| crystal | symmetry | system | method | remark | highest Γ-point phonon frequency [1/cm] |
|---|---|---|---|---|---|
| HgCdSeTe | R3m | - | SevenNet-l3i5+D3(BJ) (machine-learned potential) | without LO-TO splitting | 168 |
| chalcopyrite TlAgSe2 | - | - | PET-MAD-S 1.6 (machine-learned potential) | without LO-TO splitting | 176 |
| Z-phase TaCrN | P4/nmm | +1% biaxial strain in the (100) plane, other dimensions held | GGA-PBEsol | without LO-TO splitting | 573 |
| Sr2AsI | R-3m | +3% strain along the [1-100] axis, no transverse cell relaxation | HSE | without LO-TO splitting | 149 |
| In2BaS2Se2 | Cccm | - | r²SCAN | without LO-TO splitting | 337 |
| CdBeZn2S4 | P3m1 | - | HSE | without LO-TO splitting | 599 |
| RbRhS2 | R-3m | - | GGA-PBEsol | without LO-TO splitting | 323 |
| Ga2AlMo3Sb3 | Fmm2 | (100) in-plane biaxial strain of -2.4%, no out-of-plane cell relaxation | r²SCAN | without LO-TO splitting | 359 |